First-principles data

We ran r2SCAN+U on K2Ba(VO)2(P2O7)2 [Cm] and found that its gravimetric capacity when filled with Li is 38 mAh/g.
We ran r2SCAN+U on FeScSi2O7 [C2] (element: Li) and found that its gravimetric capacity when filled with Li is 97 mAh/g.
We ran r2SCAN+U on V5O12 [P21/c] and found that its gravimetric capacity when filled with Li is 59 mAh/g.
When NiTc2O8 [P-3c1] is calculated with r2SCAN+U, the gravimetric capacity when filled with Li is 69 mAh/g.